CuRh2Ba (R-3m, rhombohedral) / PBEsol / elastic stiffness coefficient c13 21.40 GPa / elastic stiffness coefficient c33 119.4 GPa / elastic stiffness coefficient c44 9.68 GPa / direction-averaged ωp 2.641 eV / bare in-plane plasma frequency ωp,ab 3.212 eV / direction-averaged ρλ 17.98 10⁻¹⁶ Ω m²
RhV2C (R3m, rhombohedral) / PBEsol / elastic stiffness coefficient c13 171.3 GPa / elastic stiffness coefficient c33 470.6 GPa / elastic stiffness coefficient c44 89.42 GPa / direction-averaged ωp 4.195 eV / bare in-plane plasma frequency ωp,ab 4.748 eV / c-axis Drude plasma frequency 2.776 eV
GaIr2Ta (I4/mmm, tetragonal) / PBEsol / elastic stiffness coefficient c13 211.0 GPa / elastic stiffness coefficient c33 453.3 GPa / elastic stiffness coefficient c44 81.36 GPa / direction-averaged ωp 3.324 eV / bare in-plane plasma frequency ωp,ab 2.248 eV / c-axis Drude plasma frequency 4.800 eV
NaKS (P6_3/mmc, hexagonal) / PBEsol / elastic stiffness coefficient c13 14.75 GPa / elastic stiffness coefficient c33 16.86 GPa / elastic stiffness coefficient c44 18.77 GPa / ν_VRH 0.224 / polycrystalline longitudinal sound velocity 4.447 km/s / shear sound speed (polycrystalline) 2.653 km/s
AgPtLa2 (P4/mmm, tetragonal) / PBEsol / elastic stiffness coefficient c13 65.43 GPa / elastic stiffness coefficient c33 83.28 GPa / elastic stiffness coefficient c44 13.24 GPa / direction-averaged ωp 5.292 eV / bare in-plane plasma frequency ωp,ab 5.497 eV / c-axis Drude plasma frequency 4.855 eV
PtTa (P4/nmm, tetragonal) / HSE06 / elastic stiffness coefficient c13 191.8 GPa / elastic stiffness coefficient c33 362.6 GPa / elastic stiffness coefficient c44 143.9 GPa / ν_VRH 0.315
Zr2TiAu (P4/mmm) / PBEsol / elastic stiffness coefficient c13 119.8 GPa / elastic stiffness coefficient c33 151.6 GPa / elastic stiffness coefficient c44 76.88 GPa / direction-averaged ωp 3.396 eV / bare in-plane plasma frequency ωp,ab 3.769 eV / c-axis Drude plasma frequency 2.489 eV
NbLuN2 (P6_3/mmc, hexagonal) / HSE06 / elastic stiffness coefficient c13 127.1 GPa / elastic stiffness coefficient c33 569.5 GPa / elastic stiffness coefficient c44 196.1 GPa / ν_VRH 0.207 / polycrystalline longitudinal sound velocity 7.044 km/s / shear sound speed (polycrystalline) 4.283 km/s
InGeSbI6 (P312, trigonal) / PBEsol / elastic stiffness coefficient c13 12.00 GPa / elastic stiffness coefficient c33 16.40 GPa / elastic stiffness coefficient c44 7.43 GPa / ν_VRH 0.346 / polycrystalline longitudinal sound velocity 2.157 km/s / shear sound speed (polycrystalline) 1.045 km/s
SnIn2Hf (I-4m2, tetragonal) / HSE06 / elastic stiffness coefficient c13 54.30 GPa / elastic stiffness coefficient c33 139.2 GPa / elastic stiffness coefficient c44 27.84 GPa / ν_VRH 0.319 / polycrystalline longitudinal sound velocity 3.636 km/s / shear sound speed (polycrystalline) 1.875 km/s
ordered Mg0.2Cd0.2Zn0.6O (R3m, rhombohedral) / PBEsol / elastic stiffness coefficient c13 91.74 GPa / elastic stiffness coefficient c33 226.6 GPa / elastic stiffness coefficient c44 23.61 GPa / ν_VRH 0.384 / polycrystalline longitudinal sound velocity 5.603 km/s / shear sound speed (polycrystalline) 2.433 km/s
SrPdH2 (R-3m) / PBEsol / elastic stiffness coefficient c13 28.81 GPa / elastic stiffness coefficient c33 53.15 GPa / elastic stiffness coefficient c44 7.80 GPa / ν_VRH 0.363 / polycrystalline longitudinal sound velocity 3.360 km/s / shear sound speed (polycrystalline) 1.558 km/s
WZrBaO6 (P312, trigonal) / HSE06 / elastic stiffness coefficient c13 46.61 GPa / elastic stiffness coefficient c33 92.77 GPa / elastic stiffness coefficient c44 28.52 GPa / ν_VRH 0.323 / polycrystalline longitudinal sound velocity 4.883 km/s / shear sound speed (polycrystalline) 2.498 km/s
FeW5 (P4/mmm, tetragonal) / PBEsol / elastic stiffness coefficient c13 211.0 GPa / elastic stiffness coefficient c33 473.4 GPa / elastic stiffness coefficient c44 117.0 GPa / largest on-site spin moment 2.017 Bohr magnetons / ν_VRH 0.312 / polycrystalline longitudinal sound velocity 5.122 km/s
KCsTe (P4_2/mmc, tetragonal) / SG4 / elastic stiffness coefficient c13 7.76 GPa / elastic stiffness coefficient c33 19.16 GPa / elastic stiffness coefficient c44 3.16 GPa / ν_VRH 0.338 / polycrystalline longitudinal sound velocity 2.344 km/s / shear sound speed (polycrystalline) 1.158 km/s
RhLiS2 (P-3m1, trigonal) / PBEsol / elastic stiffness coefficient c13 41.79 GPa / elastic stiffness coefficient c33 87.16 GPa / elastic stiffness coefficient c44 33.09 GPa / ν_VRH 0.269 / polycrystalline longitudinal sound velocity 5.275 km/s / shear sound speed (polycrystalline) 2.965 km/s
Na2PbSe2O8 (R-3m) / PBEsol / elastic stiffness coefficient c13 30.44 GPa / elastic stiffness coefficient c33 85.37 GPa / elastic stiffness coefficient c44 1.56 GPa / ν_VRH 0.423
AcNaSbH (P-6m2, hexagonal) / PBEsol / elastic stiffness coefficient c13 20.45 GPa / elastic stiffness coefficient c33 90.36 GPa / elastic stiffness coefficient c44 32.94 GPa / ν_VRH 0.260 / polycrystalline longitudinal sound velocity 3.648 km/s / shear sound speed (polycrystalline) 2.079 km/s
TlSrLiCl6 (P312, trigonal) / PBEsol / elastic stiffness coefficient c13 13.02 GPa / elastic stiffness coefficient c33 28.35 GPa / elastic stiffness coefficient c44 4.08 GPa / ν_VRH 0.403 / polycrystalline longitudinal sound velocity 2.691 km/s / shear sound speed (polycrystalline) 1.086 km/s
La2AsTe (P4/mmm) / PBEsol / elastic stiffness coefficient c13 15.70 GPa / elastic stiffness coefficient c33 173.8 GPa / elastic stiffness coefficient c44 19.69 GPa / ν_VRH 0.276 / polycrystalline longitudinal sound velocity 4.200 km/s / shear sound speed (polycrystalline) 2.336 km/s
CuPtLaCa (P3m1, trigonal) / PBEsol / elastic stiffness coefficient c13 47.33 GPa / elastic stiffness coefficient c33 117.2 GPa / elastic stiffness coefficient c44 23.20 GPa / direction-averaged ωp 3.152 eV / bare in-plane plasma frequency ωp,ab 2.665 eV / c-axis Drude plasma frequency 3.949 eV
HfIn2 (P4/mmm) / HSEsol / elastic stiffness coefficient c13 67.25 GPa / elastic stiffness coefficient c33 175.5 GPa / elastic stiffness coefficient c44 19.44 GPa / ν_VRH 0.346 / polycrystalline longitudinal sound velocity 3.465 km/s / shear sound speed (polycrystalline) 1.682 km/s
ordered In0.5Al0.5P0.75Sb0.25 (R3m, rhombohedral) / PBEsol / elastic stiffness coefficient c13 36.85 GPa / elastic stiffness coefficient c33 128.3 GPa / elastic stiffness coefficient c44 28.55 GPa / ν_VRH 0.285 / Vickers hardness (empirical model) 5.029 GPa / polycrystalline longitudinal sound velocity 5.166 km/s
ordered Sn1.5GeSi0.5N4 (R3m, rhombohedral) / PBEsol / elastic stiffness coefficient c13 98.92 GPa / elastic stiffness coefficient c33 451.0 GPa / elastic stiffness coefficient c44 125.0 GPa / ν_VRH 0.230 / Vickers hardness (empirical model) 20.94 GPa / polycrystalline longitudinal sound velocity 7.642 km/s